| Crystal | Symmetry | System | Theory | Remark | Result |
|---|---|---|---|---|---|
| marcasite-type RuSb2 | - | (001) surface plane, RuSb2 termination above RuSb2, from the bulk band edges | r2SCAN | - | ionization potential 4.42 eV |
| C10H8Dy2N4O14S | C2/c, #15 | fluorine-on-oxygen substitution (FO), at (0.24, 0.4, 0.68), Wyckoff 8f, μ_i from equilibrium with the crystal's decomposition phases | r²SCAN+rVV10 with HSE06 band edges | further charges may be stable | formation energy with the Fermi level at midgap 1.01 eV |
| D023 TiAl3 | I4/mmm, #139 | (001) surface plane, Al termination above Ti and, on the other side, 2 Al termination above Al | r2SCAN | - | surface energy averaged over both terminations 1.76 J m-2; half the trace of the mean surface stress tensor (tensile positive) 0.2 N/m |
| CuGa2AsSe2 | I-4m2 | Mg on Ga's site | HSE06 | - | (-/0) thermodynamic transition level above the valence band edge 0.05 eV; (-/0) thermodynamic transition level below the conduction band edge 0.83 eV |
| ZnSO4 | Pnma | F on O's site, site 4c at 0.13 0.25 0.77 | DD-RSH-CAM | By its imaginary polar vibration the perfect crystal would distort at 0 K, and these numbers are for the undistorted form | (-/+) thermodynamic transition level above the valence band edge 5.40 eV; (-/+) thermodynamic transition level below the conduction band edge 3.49 eV |
| Bi1 Mg2 O6 P1 | Pnma, #62 | antisite bismuth on the magnesium sublattice (BiMg), Wyckoff position 4c at (0.41, 0.25, 0.8) | DD-RSH-CAM | further charges may be stable | (-/+) thermodynamic transition level above the valence band edge 5.16 eV; (-/+) thermodynamic transition level below the conduction band edge 1.40 eV; (3-/-) thermodynamic transition level above the valence band edge 6.25 eV; (3-/-) thermodynamic transition level below the conduction band edge 0.31 eV |
| Mn(SO4)2 | C2/m | (110) surface, ending in O over O and S | r²SCAN+U+rVV10 | - | surface energy σ 0.11 J m-2 |
| SnGeO4 | Cmmm | interstitial Ge | r²SCAN with HSE06 band edges | further charges may be stable | (2+/4+) thermodynamic transition level above the valence band edge 2.25 eV; (2+/4+) thermodynamic transition level below the conduction band edge 0.72 eV; (+/2+) thermodynamic transition level above the valence band edge 2.89 eV; (+/2+) thermodynamic transition level below the conduction band edge 0.08 eV; (0/+) thermodynamic transition level above the valence band edge 2.95 eV; (0/+) thermodynamic transition level below the conduction band edge 0.02 eV |